Calculated properties

[B2GP-PLYP-D3(BJ)//ωB97X-D3(BJ)] the gas-phase dissociative ionization e⁻ + Cu(OEt) → Cu + OEt⁺ (rearranged) + 2 e⁻ (remark: not checked against measurements): thermochemical threshold at 0 K = 8.82 eV
[PBE0-D3(BJ)//ωB97X-D3(BJ)] electron-attachment-induced PH3 loss from gas-phase HfF4(PH3) giving HfF4⁻ (remark: not checked against measurements): thermochemical threshold at 0 K = 0.00 eV
[B2GP-PLYP-D3(BJ)//ωB97X-D3(BJ)] gas-phase ion-pair formation e⁻ + Hf(CF3)(OMe)3 → Hf(CF3)(OMe)2⁺ (rearranged) + OCH3⁻ + e⁻ (remark: not checked against measurements): thermochemical threshold at 0 K = 8.73 eV
[r2SCAN-D4//ωB97X-D3(BJ)] gas-phase ion-pair formation e⁻ + HfCl2(OMe)2 → HfCl(OMe)2⁺ + Cl⁻ + e⁻ (remark: not checked against measurements): thermochemical threshold at 0 K = 8.28 eV
[r2SCAN-D4//ωB97X-D3(BJ)] gas-phase reaction e + IrF2Cl2 → IrFCl2 + F⁺ + 2e (remark: not checked against measurements): thermochemical threshold at 0 K = 21.33 eV
[B2GP-PLYP-D3(BJ)//ωB97X-D3(BJ)] the gas-phase ion-pair formation e⁻ + SiH(NH2) → Si(NH2)⁺ + H⁻ + e⁻ (remark: not checked against measurements): thermochemical threshold at 0 K = 9.39 eV
[ωB97M-V//ωB97X-D3(BJ)] gas-phase dissociative electron attachment e⁻ + ZnEt2(OMe2) → ZnEt(OMe2) + C2H5⁻ (remark: not checked against measurements): thermochemical threshold at 0 K = 3.17 eV
[B2GP-PLYP-D3(BJ)//ωB97X-D3(BJ)] CoCl2⁺ formation from gas-phase CoOCl2 (e⁻ + CoOCl2 → CoCl2⁺ + O + 2e⁻) (remark: not checked against measurements): thermochemical threshold at 0 K = 11.66 eV
[CCSD(T)//ωB97X-D3(BJ)] gas-phase reaction e + PH(SiH3) → P(SiH3)⁺ + H + 2e with rearrangement of the fragment ion (remark: not checked against measurements): thermochemical threshold at 0 K = 11.31 eV
[ωB97M-V//ωB97X-D3(BJ)] the gas-phase ion-pair formation e⁻ + Fe(CO)4(CNMe) → Fe(CO)4⁺ + CNMe⁻ (as loosely held pieces) + e⁻, CNMe: methyl isocyanide (remark: not checked against measurements; far from the other functionals; the double hybrid and the other functionals disagree; a ground state's spin is unsure): thermochemical threshold at 0 K = 8.76 eV
[PBE0-D3(BJ)//ωB97X-D3(BJ)] gas-phase negative ion formation via e⁻ + O2CH → HCO⁻ + O, parent molecule: the neutral radical of the formato ligand (remark: not checked against measurements): thermochemical threshold at 0 K = 4.17 eV
[ωB97M-V//ωB97X-D3(BJ)] electron-impact ion-pair formation from gas-phase CF3CH=CF2 giving CF2CHCF2⁺ and F⁻, parent molecule: 1,1,3,3,3-pentafluoropropene (remark: not checked against measurements): thermochemical threshold at 0 K = 9.05 eV
[ωB97M-V//ωB97X-D3(BJ)] Br atom elimination upon electron attachment to isolated NBr3 yielding NBr2⁻ as fragments held weakly together (remark: not checked against measurements): thermochemical threshold at 0 K = -1.20 eV
[ωB97M-V//ωB97X-D3(BJ)] gas-phase negative ion formation via e⁻ + SbOF3 → SbF3⁻ + O (remark: not checked against measurements; unsure, as CCSD(T) disagrees): thermochemical threshold at 0 K = 0.75 eV
[B2GP-PLYP-D3(BJ)//ωB97X-D3(BJ)] reaction Co(NH2)2(g) + e⁻ → Co(NH2)(g) + NH2⁺(g) + 2e⁻ (remark: not checked against measurements): thermochemical threshold at 0 K = 14.84 eV
[r2SCAN-D4//ωB97X-D3(BJ)] reaction C2Cl4(g) + e⁻ → CCl2CCl(g) + Cl⁻(g), parent molecule: tetrachloroethylene (remark: not checked against measurements): thermochemical threshold at 0 K = 0.08 eV
[ωB97M-V//ωB97X-D3(BJ)] electron attachment to an isolated Ru(O2CH)2 molecule with dissociation into neutral Ru(O2CH) and the O2CH⁻ anion (remark: not checked against measurements): thermochemical threshold at 0 K = 0.99 eV
[PBE0-D3(BJ)//ωB97X-D3(BJ)] gas-phase ion-pair formation e⁻ + SiCl2(NMe2)2 → SiCl(NMe2)2⁺ + Cl⁻ + e⁻ (remark: not checked against measurements): thermochemical threshold at 0 K = 7.16 eV
[B2GP-PLYP-D3(BJ)//ωB97X-D3(BJ)] gas-phase dissociative electron attachment e⁻ + MoCpMe(CO)3 → MoCp(CO)3⁻ + CH3 (remark: not checked against measurements): thermochemical threshold at 0 K = -0.75 eV
[r2SCAN-D4//ωB97X-D3(BJ)] electron attachment to an isolated Co(CO)2(NO)(PH3) molecule with dissociation into neutral Co(CO)2(PH3) and the NO⁻ anion (remark: not checked against measurements): thermochemical threshold at 0 K = 2.44 eV
[CCSD(T)//ωB97X-D3(BJ)] gas-phase ion-pair formation e⁻ + TeH(SiMe3) → TeH⁻ + SiMe3⁺ + e⁻ (remark: not checked against measurements): thermochemical threshold at 0 K = 7.14 eV
[PBE0-D3(BJ)//ωB97X-D3(BJ)] gas-phase dissociative ionization e⁻ + InMe3(CO) → InMe2(CO) + CH3⁺ + 2 e⁻ (remark: not checked against measurements): thermochemical threshold at 0 K = 12.62 eV
[r2SCAN-D4//ωB97X-D3(BJ)] gas-phase dissociative electron attachment e⁻ + Zr(NHMe)(OMe)3 → Zr(NHMe)(OMe)2 + OCH3⁻ (remark: not checked against measurements): thermochemical threshold at 0 K = 3.20 eV
[ωB97M-V//ωB97X-D3(BJ)] SCl2⁺ formation from gas-phase SCl3 (e⁻ + SCl3 → SCl2⁺ + Cl + 2e⁻) (remark: not checked against measurements): thermochemical threshold at 0 K = 10.09 eV
[B2GP-PLYP-D3(BJ)//ωB97X-D3(BJ)] gas-phase ion-pair formation e⁻ + Zr(OMe)3(SMe) → Zr(OMe)2(SMe)⁺ + OCH3⁻ + e⁻ (remark: not checked against measurements): thermochemical threshold at 0 K = 9.45 eV
[B2GP-PLYP-D3(BJ)//ωB97X-D3(BJ)] gas-phase dissociative electron attachment e⁻ + nPrNH2 → C2H5 + CH2NH2⁻, parent molecule: propylamine (remark: not checked against measurements): thermochemical threshold at 0 K = 3.94 eV
[PBE0-D3(BJ)//ωB97X-D3(BJ)] gas-phase dissociative electron attachment e⁻ + BMe(OH)2 → B(OH)2 + CH3⁻ (remark: not checked against measurements): thermochemical threshold at 0 K = 4.44 eV
[r2SCAN-D4//ωB97X-D3(BJ)] gas-phase ion-pair formation e⁻ + GaMe2(CH2SiMe3) → GaMe2⁺ + CH2SiMe3⁻ + e⁻ (remark: not checked against measurements): thermochemical threshold at 0 K = 8.38 eV
[r2SCAN-D4//ωB97X-D3(BJ)] the gas-phase dissociative electron attachment e⁻ + YCl3(AsH3) → YCl2(AsH3) + Cl⁻ (remark: not checked against measurements): thermochemical threshold at 0 K = 2.11 eV
[B2GP-PLYP-D3(BJ)//ωB97X-D3(BJ)] gas-phase dissociative electron attachment e⁻ + BMe2(NMe2) → BMe2⁻ + NMe2 (remark: not checked against measurements): thermochemical threshold at 0 K = 5.27 eV
[ωB97M-V//ωB97X-D3(BJ)] gas-phase dissociative electron attachment e⁻ + TaCl2(OMe) → TaCl(OMe) + Cl⁻ (remark: not checked against measurements; spin-contaminated; a ground state's spin is unsure): thermochemical threshold at 0 K = 1.11 eV
[PBE0-D3(BJ)//ωB97X-D3(BJ)] reaction SiH2(CF3)(g) + e⁻ → SiH(CF3)(g) + H⁻(g) (remark: not checked against measurements): thermochemical threshold at 0 K = 2.34 eV